Calculated properties

Mo2Nb5Ta5 (C2/m) by r2SCAN meta-GGA → equilibrium crystal shape (ECS) elongation 1.01, particle flatness (Wulff model) 1, surface energy weighted by Wulff facet area fractions 2.56 J/m², E_f of a 5 nm nanoparticle 0.304 eV per atom, ECS sphericity 0.95
AuLaP2Zn (10-12) (P3m1) by r2SCAN meta-GGA → surface energy 0.58 J/m²